Computed values

| formula | space group | system | functional | remark | result |
|---|---|---|---|---|---|
| amorphous InGaZnO4 with 6.9 OH per nm² | - | band of the bend of NH bonded to C and Si (the lower in wavenumber of 2 such; one mode per cell) at the reacting site before the step O-SiH2(NHtBu)* + H2O → O-SiH2(OH)* + tBuNH2 (earlier: SiH2(NHtBu)2 binds at O-H and loses NHtBu as tBuNH2), 1.2 nm² cell | r²SCAN+rVV10 | not checked against measurements; one small patch, and a learned potential made the glass | out-of-plane IR intensity per cell 0.0 km/mol |
| tetragonal rutile tin(IV) oxide | - | C dopant on an O site, net spin 0 μB at charge +4 and 1 μB at charge +3, in a metastable form at charge +3 | HISS | it has rearranged away from the named sites; one charge is never the lowest (negative U); the same atoms are lower as another defect; an unsure charge correction; such barriers missed their lab check, and real ones can be far lower | ΔE$_b$ for hole capture, q = +3 (classical, from potential energy curves along the configuration coordinate) 0.84 eV |
| reaction Cu(Me-amd)* + H* → Cu* + HMe-amd* on Al/Cu-terminated η2-CuAl(001) (axes b < c < a) | - | HMe-amd: N,N'-dimethylacetamidine, Me-amd: N,N'-dimethylacetamidinate | RPBE//rev-vdW-DF2 | this method puts whole depositions too far uphill | surface reaction energy ΔE, each adsorbate in its own cell 0.16 eV |
| amorphous La2Si2O7 | - | reaction Si-O + NH3 → Si-NH2 + H-O of one molecule with one Si-O bond, at one 1.61 Å bond picked as typical, with the attacked Si bonded to 4 O, and the leaving O to 1 Si and 2 La at angles of 95° and 139° to the bond | r²SCAN+rVV10 | barely checked against measurements; a learned potential made the glass; other bonds change too; probably about 0.2 eV too low, to judge by coupled cluster on molecules; the search is unsure in glasses with a metal; the attacked bond doesn't fully break | energy of the activated complex relative to the free gas and the bare glass 2.21 eV |
| Cl interstitial near the Si(001) interface with Si$_4$O$_5$N$_2$ | - | 0.1 Å into the Si from interface 2, bonded to 1 Si at charge +1, bonded to 1 Si at charge -1, Fermi level at the VBM of Si, against Cl2 molecules | hybrid DFT (HSE06) | one site in one model; includes a wider rearrangement of the stack; not checked against measurements | formation energy, charge state +1 -0.40 eV |
| near-interface germanium interstitial in HfO$_2$/SiO$_2$/strained Si$_{0.75}$Ge$_{0.25}$(001) (lattice-matched in plane to Si) | - | 0.9 Å into the Si0.75Ge0.25 from interface 4, the lower (001) face of Si0.75Ge0.25 against SiO2, bonded to 3 O at charge +2, bonded to 2 Si at charge -1 | hybrid DFT (HSE06) | one site in one model; one charge is only metastable; this method missed its lab check; includes rebonding | vertical CTL from q = -1 to q = 0 with respect to the Si$_{0.75}$Ge$_{0.25}$ VBM 0.61 eV; E$_{relax}$ after vertical transition (-1 → 0) 1.08 eV; offset ΔQ of the potential energy minima in the configuration coordinate diagram, 0/-1 20.6 amu^½ Å |
| a-In–Ga–Zn–O with cation ratio In:Ga:Zn = 3:1:1 | - | O atom (bonded to 3 Ga; 3.00 Å from the defect) at interstitial H (charge -1; as H on metal; nearest metals In at 1.8 Å, In at 2.3 Å, In at 2.7 Å, In at 3.0 Å and Ga at 3.2 Å) | LAK on r²SCAN geometries | such values missed their lab check; a learned potential made the glass; usually not the lowest form at this charge | C_Q(¹⁷O) 4.87 MHz |
| sphalerite (zinc monosulfide) | - | B dopant on a Zn site | hybrid DFT (HSE06) | this method missed its lab check | maximum stable charge state 1 e; lower end of the stable charge-state range -1 e |
| A-lanthanum sesquioxide | - | Cu dopant on a La site, net spin 0 μB at charge 0 and 1 μB at charge -1 | DD-r²SCAN | it has rearranged away from the named sites; the host also self-traps holes; such values missed their lab check | vertical emission energy for radiative hole capture at charge state -1 0.57 eV; vertical optical ionization energy, hole to the valence band, initial charge state 0 3.16 eV |
| Ir(EtCp)(cod) adsorbed on Ir(100) | - | cod: 1,5-cyclooctadiene | r²SCAN+rVV10//rev-vdW-DF2 | the same calculation in rev-vdW-DF2 missed its lab check | energy of adsorption (negative = exothermic) -2.23 eV; formation energy referenced to solid Ir and gas-phase CH$_4$ and H$_2$ 15.04 eV |
| amorphous In-Ga oxide (In:Ga = 1:2) | - | Ga atom (bonded to 4 O at 1.82 to 1.91 Å), defect-free, quenched sample 7 | LAK on r²SCAN geometries | such values missed their lab check; a learned potential made the glass | ⁷¹Ga quadrupolar coupling constant C_Q -23.2 MHz |
| single magnesium adatom on a bare InAs(110) surface | - | - | DFT-PBEsol | the same calculation in r2SCAN+rVV10 missed its lab check on metal adatoms; the adatom is metastable, as it's lower once it enters or rearranges the surface | energy of adsorption from the free atom (negative for stable adsorption) -1.567 eV |
| a single Mn adatom on monolayer h-BN | - | - | transition-state theory on rev-vdW-DF2 | the same calculation in r2SCAN+rVV10 missed its lab check on barriers; a closer site of lower spin may have been missed; the prefactor is assumed, and may be tenfold off; only a scale, as the barrier is under 3 kT | adatom hop rate per path along the easy diffusion direction at 25 °C 6e+12 s⁻¹; adatom hop rate per path along the easy diffusion direction at 100 °C 7.5e+12 s⁻¹; adatom hop rate per path along the easy diffusion direction at 250 °C 1.1e+13 s⁻¹; adatom hop rate per path along the easy diffusion direction at 400 °C 1.4e+13 s⁻¹ |
| gaseous SeI3 | - | name: selenium triiodide | binary-encounter-Bethe (BEB) theory on Hartree-Fock orbitals with an ωB97M-V threshold | this method missed its lab check | maximum total EI cross section 19.5 Å² |
| (2×1)-reconstructed Si(100) surface with each dimer capped by one NH$_2$ and one H and all NH$_2$ on the same side of the row | - | those unreacted Si-H bonds that were held in place (3 per cell) around the step N-H* + SiMe3(NMe2) → N-SiMe3* + HNMe2, 1.2 nm² cell | finite-field PBEsol | not checked against measurements; each bond is taken as a local mode | total integrated IR intensity of their stretching bands before the step (out-of-plane polarization) 52 km/mol |
| reaction Si2H6* → SiH3SiH2* + H* on Si-terminated MnP-type RhSi(011) (axes b < a < c) precovered with 4.4 CH2CHCH2 per nm² | - | 1.58 nm² cell | RPBE//rev-vdW-DF2 | an adsorbed state may be short-lived; the barrier may be too high, as the path starts above the reactants' lowest state; the layer rearranges into a higher form than its reference, and a lower one may exist; the saddle is mainly another motion than the bond's breaking; the reactant is unbound in this method, so this means little | E$_{TS}$ − E$_{IS}$, with the adsorbed reactant as initial state 2.22 eV |
| hydroxylated (0001) surface of α-Al$_2$O$_3$ at a bridging OH coverage of 15.3 nm⁻² | - | band of the symmetric C-H stretch of CH3 bonded to Si (2 modes per cell) at the reacting site after the step O-H* + O-SiMe2(NMe2)* → (O)2SiMe2* + HNMe2 (earlier: SiMe2(NMe2)2 binds at O-H and loses NMe2 as HNMe2), 1.4 nm² cell | r²SCAN+rVV10 | such values missed their lab check in r2SCAN+rVV10; the product may have lower forms | harmonic vibrational frequency of the band's lowest mode 3001 cm⁻¹; highest harmonic frequency in the band 3008 cm⁻¹ |
| monoclinic ZrO2 | P21/c | Nb on Zr's site next to Si on Zr's site, charge +1, C1 symmetry, local vibrational mode: the 2nd highest of 2, mainly a stretch of O-Si | RPBE at r²SCAN's lattice | its lab check passed, but had no case like this | harmonic wavenumber ν̃ 844 cm⁻¹ |
| bimolecular gas-phase exchange ScBr$_3$ + In(CH$_3$)$_3$ → Sc(CH$_3$)Br$_2$ + In(CH$_3$)$_2$Br | - | - | collision-limit rate theory on ωB97M-V//ωB97X-D3(BJ) | not checked against measurements; no saddle was found, and the real rate may be far lower; the pair may be trapped as a complex | log₁₀ of an upper limit to the reaction efficiency per collision at 100 °C in the high-pressure limit -4.1; log₁₀ of an upper limit to the reaction efficiency per collision at 200 °C in the high-pressure limit -3.1; log₁₀ of an upper limit to the reaction efficiency per collision at 300 °C in the high-pressure limit -2.4; log₁₀ of an upper limit to the reaction efficiency per collision at 400 °C in the high-pressure limit -1.9 |
| a-In–Ga–Zn–O with cation ratio In:Ga:Zn = 1:4:1 | - | Ga atom (bonded to 6 O; 2.85 Å from the defect) at interstitial H (charge +1; as a hydroxyl; nearest metals Zn at 2.5 Å, Ga at 2.6 Å, In at 2.6 Å, Ga at 2.8 Å and Ga at 2.8 Å) | HSE06 on r²SCAN geometries | such values missed their lab check; a learned potential made the glass; includes a lasting rearrangement of the glass | ⁷¹Ga quadrupolar coupling constant C_Q 17.0 MHz |
| otherwise clean Ge(001)-2×1, strained by −3.0% in its plane | - | reaction SiH2Cl* → SiHCl* + H* (decomposition of an adsorbed fragment; the group's H moves to a surface Ge atom that is two bonds from its site, and its Si atom bonds to a surface Ge atom that is two bonds from its site) at the two atoms of one dimer (Ge-SiH2Cl and Ge-Cl), 2.41 nm² cell | RPBE//r²SCAN+rVV10 | not checked against measurements; a state with two lone dangling bonds may have a lower, spin-polarized form | ΔE$_{rxn}$ 0.43 eV |
| anatase TiO$_2$ (101) (bulk I41/amd, free-standing slab, 6 cation layers) | - | 2×1 cell, bare, doped with 2 La for Ti and 1 O vacancy per 39 Å² cell, dopants in the outermost cation layer | r²SCAN+rVV10 | not checked against measurements | mean bond-vector displacement upon doping in cation plane 1 from the face nearest the dopants 1.25 Å; mean bond-vector displacement upon doping in cation plane 2 from the face nearest the dopants 0.22 Å; mean bond-vector displacement upon doping in cation plane 3 from the face nearest the dopants 0.09 Å; mean bond-vector displacement upon doping in cation plane 4 from the face nearest the dopants 0.04 Å; mean bond-vector displacement upon doping in cation plane 5 from the face nearest the dopants 0.02 Å; mean bond-vector displacement upon doping in cation plane 6 from the face nearest the dopants 0.01 Å |
| a-Ta$_3$N$_5$ | - | one Ar atom, at one cell's bottleneck, centred 1.65 Å from the nearest atom of the undisturbed glass, closest contact Ar to N 2.61 Å, at the transition state | r²SCAN+rVV10 | a learned potential made the glass; bonds of the glass change; what the saddle joins is unconfirmed; the barrier is only a lower bound for its path; a lower path may be missing | harmonic vibrational frequency of the guest's highest mode with the glass atoms frozen 270 cm⁻¹; 2nd highest harmonic eigenfrequency of the guest with the glass immobilised 220 cm⁻¹ |
| surface reaction SiH$_2$I$_2$_ad → SiH$_2$I_ad + I_ad on Si-terminated CoSi$_2$(111) in the presence of 9.0 coadsorbed Cl per nm² | - | 1.12 nm² cell | harmonic transition-state theory on r²SCAN+rVV10//rev-vdW-DF2 | the same calculation in rev-vdW-DF2 missed its lab check on clean surfaces' barriers; the surface itself rearranges; the layer rearranges into a higher form than its reference, and a lower one may exist; may include a further rebuilding of the surface; only an estimate, as no saddle converged | log10 of the reverse rate constant in s⁻¹ at 300 °C, per site at unit coverages 6.9 |
| clean Cu$_2$O(111) surface | - | N atom (bonded to 2 C and Si, and to Cu of the surface) of intact adsorbed SiMe2(NMe2)2, coverage 0.81 per nm² | r²SCAN+rVV10 | another termination may be more stable; the surface is metastable, as it has a lower form | shortest N–C bond 1.49 Å; largest bond length d(N–C) 1.50 Å; nitrogen–silicon bond length 1.83 Å; distance from adsorbate N to the bonded surface Cu atom 1.97 Å; height h above the top non-H atom of the adsorbate-free slab 1.7 Å |
| O interstitial near the Si(001) interface with HfO$_2$ | - | 0.7 Å into the Si from interface 1, the upper (001) face of Si against HfO2, bonded to 2 Si at charge 0, bonded to 1 Hf + 2 Si at charge -2 | DFT (r2SCAN) | one site in one model; one charge is only metastable; the same calculation in HSE06 missed its lab check | (0/-2) charge transition level above the Si VBM 1.20 eV |
| loss of one H atom from adsorbed SiH$_2$ to the surface, forming SiH* and H*, on Si-terminated MoSi$_2$(112) in the tetragonal phase | - | - | optB88-vdW//rev-vdW-DF2 | the same calculation in rev-vdW-DF2 missed its lab check | E$_{TS}$ − E$_{IS}$, with the adsorbed reactant as initial state 0.63 eV |
| β-phase PbF$_2$(111) | - | reaction Pb(NH3)* + NH3(g) → Pb(NH3)2* at a top Pb atom (originally bonded to 7 F), 1.35 nm² cell | HSE06-D3(BJ)//r²SCAN+rVV10 | not checked against measurements; a state may be metastable | reaction energy of the ligand's uptake -0.33 eV |
| ferroelectric orthorhombic hafnium(IV) oxide | - | La–H complex (La$_{Hf}$–H$_{i}$), in its lowest form at each charge | DD-r²SCAN | not checked against measurements | relaxation volume at charge -2, Fermi level at the top of the valence band 16.5 Å^3; V$_{rel}$ (q = -2, E$_F$ = CBM) 12.9 Å^3; slope of defect formation energy vs. (001) biaxial tensile strain, charge state -2, Fermi level at VBM -241 meV/%; dE_f/dε (uniaxial stress ∥ [100], tensile ε > 0, q = -2, E$_F$ = E$_{VBM}$) -44 meV/% |
| Rh(CO)$_2$ on O-precovered Rh(111) (9.9 O/nm²) | - | 1.01 nm² cell | rev-vdW-DF2 | this method missed its lab check on clean surfaces; a ligand is bound by another atom than usual; the search may have missed a lower arrangement of the layer | change in adsorbate binding energy from the clean surface (positive = weakened, negative = strengthened) 1.05 eV |
| Mo(110)/a-Al$_2$O$_3$/Mo(110) stack with 6.2 extra O atoms per nm² | - | O atom (bonded to 1 B at 1.37 Å and 1 Al at 1.77 Å with an angle of 119°; bonded to the added B; 2.5 Å into the amorphous Al2O3 from the electrode's outer plane) at interstitial B (1.2 Å outside the electrode's outer plane) in a stack | r²SCAN ΔSCF | atoms' shifts narrowly missed their lab check; one small model of the interface; the stack has a lower, rebuilt form; includes a wider rearrangement of the stack; atoms move off their sites; the shift's zero is unsure by a few tenths of an eV | O 1s binding energy minus its average over sites 3 to 5.5 Å from the metal in amorphous Al$_2$O$_3$ without the defect -0.63 eV |
| one adsorbed Zn atom on an Ni(100) substrate | - | - | r²SCAN+rVV10 | this method missed its lab check on barriers | E$_a$ for hopping along the fast-diffusion direction 0.509 eV |